DFT results

## Li$_3$Ni$_3$TaO$_7$ (space group R3, #146)
r2SCAN+U results
highest magnetic moment on any atom: 1.66 μB
spontaneous magnetization: 0.00 T
ferromagnetic stabilization energy relative to the lowest competing magnetic order: -34 meV per magnetic atom

## orthorhombic cobalt ditelluride
r2SCAN meta-GGA results
incompressibility: 75 GPa

## ordered Hg$_{0.5}$Zn$_{0.5}$Se$_{0.5}$S$_{0.5}$ (space group I2$_1$2$_1$2$_1$, #24)
r2SCAN meta-GGA results
calculated bandgap: 0.71 eV

## Cu$_2$CdSiTe$_2$S$_2$ (space group C2, #5)
r2SCAN's bands fitted to HSE06's (with spin-orbit coupling) results
SOC-included HSE06 gap of the input bands: 1.55 eV

## Na$_2$Zn$_9$Al$_8$ (space group R$\bar{3}$m, #166)
r2SCAN, for the best-conducting or the mean polarisation results
remark: above a zero of ε1 at 0.78 eV that is too damped to count
ħω_p of the lowest plasmon (most conductive polarisation or polarisation average): 13.40 eV

## 2H-molybdenum(IV) telluride (space group P6$_3$/mmc, #194), temperature: 600, bands: hse06, carriers: holes, doping: 19
phonons at Γ and the response to a field (r2SCAN+rVV10) results
total (electronic + ionic) dielectric constant passed to AMSET: 16.6
effective polar-optical-phonon (POP) energy: 32 meV

## ordered Hg$_{0.5}$Cd$_{0.25}$Zn$_{0.25}$S (space group I$\bar{4}$2m, #121), temperature: 600, bands: hse06, carriers: holes, doping: 19
strained cells' stresses (r2SCAN+rVV10) results
longitudinal elastic stiffness given to AMSET: 90 GPa

## GeAsSe (space group Pnna, #52)
TASK results
calculated direct–fundamental bandgap difference (TASK): 0.12 eV

## SrAl$_2$Ge$_2$(01$\bar{1}$1) surface (space group P$\bar{3}$m1, #164)
r2SCAN+rVV10 results
WF: 3.43 eV

## Li$_2$BaGeSe$_4$ (space group I$\bar{4}$2m, #121), temperature: 300, bands: hse06, carriers: holes, doping: 19
derived from HSE06 and from r2SCAN's bands fitted to HSE06's (with spin-orbit coupling) results
calculated band gap including spin-orbit coupling: 2.26 eV
experimental value: band gap = 2.4 eV (tetragonal)

## MgV$_2$S$_4$ (space group Pnnm, #58)
r2SCAN+rVV10 results
volume per atom: 16.8 Å³ per atom

## CaHgSi(111) surface (space group F$\bar{4}$3m, #216)
r2SCAN meta-GGA results
remark: perhaps lowered by a distortion
E$_{surf}$: 0.61 J/m^2

## MgAl3GeN5 (space group Pmn21)
r2SCAN meta-GGA results
static dielectric constant: 8.3

## Y$_4$C$_3$ (space group I$\bar{4}$3d, #220)
perturbation theory (r2SCAN) results
optical dielectric constant (AMSET input): 13.7

## Nb$_2$VC$_2$ (space group C2/m, #12)
r2SCAN meta-GGA results
volume per atom: 12.2 Å³ per atom

## Y$_3$Ga$_3$Cr$_2$O$_{12}$ (space group Ia$\bar{3}$d, #230)
r2SCAN meta-GGA results
volume per atom: 11.6 Å³ per atom

## SrCd$_3$O$_4$ (space group Cmmm, #65)
HSE06 hybrid DFT results
calculated bandgap: 1.43 eV

## V5MoGeSi (space group Pmm2)
r2SCAN meta-GGA results
formation energy per atom: -0.45 eV atom⁻¹

## PbZnF$_6$ (space group R$\bar{3}$, #148)
DD-r2SCANH with spin-orbit coupling results
calculated bandgap: 6.55 eV

## Li$_4$C$_3$ (space group C2/m, #12)
r2SCAN+rVV10 results
rigidity modulus: 43.4 GPa
Young's modulus E: 106 GPa

## CaPb$_2$TeO$_6$ (space group P$\bar{3}$, #147)
r2SCAN meta-GGA results
calculated direct gap E$_g$^dir: 2.54 eV

## alpha-zirconium nitride iodide (space group Pmmn, #59)
HSE06 hybrid DFT results
calculated direct gap E$_g$^dir: 2.16 eV
calculated band gap including spin-orbit coupling: 2.00 eV

## HfNb$_{11}$In$_2$Sb$_2$ (space group Fmm2, #42)
r2SCAN meta-GGA results
total magnetic moment per atom: 0.00 μB/atom

## LuBeCrO$_4$ (space group Pnma, #62)
r2SCAN meta-GGA results
volume per atom: 10.7 Å³ per atom